First-principles data

rSCAN run on In3Na [#221], constrained to the NaPb3 lattice (remark: doubtful: the k-mesh, or the interpolation on it, may be too coarse) finished: near-Fermi-level density of states (DOS, window half-width ≈ 0.2 eV) = 0.524 states/eV per atom
optB88-vdW run on KCsHCl [#99] finished: average volume per atom = 33.0 Å3/atom